Calculations on an O vacancy plus N close to the interface between orthorhombic-phase Hf$_{0.5}$Zr$_{0.5}$O$_{2}$(100) and amorphous SiO$_{2}$ (0.7 Å into the orthorhombic Hf0.5Zr0.5O2 from interface 1) with HISS (remark: one site in one model; the defect moves or rebonds away from this site; includes a wider rearrangement of the stack; its depth differs with its charge; the same calculation in HSE06 missed its lab check) yield an E(+5/+4) − E$_{v}$, orthorhombic Hf$_{0.5}$Zr$_{0.5}$O$_{2}$ of 2.16 eV. Calculations on an O-vacancy–2H complex near the interface of an orthorhombic Hf$_{0.5}$Zr$_{0.5}$O$_{2}$(100) layer on amorphous Al$_{2}$O$_{3}$ (0.7 Å into the amorphous Al2O3 from interface 1) with HISS (remark: one site in one model; a metastable level in HSE06; the same calculation in HSE06 missed its lab check) yield an E(+2/+1) − E$_{v}$, orthorhombic Hf$_{0.5}$Zr$_{0.5}$O$_{2}$ of 5.77 eV and an E(+1/0) − E$_{v}$, orthorhombic Hf$_{0.5}$Zr$_{0.5}$O$_{2}$ of 3.20 eV.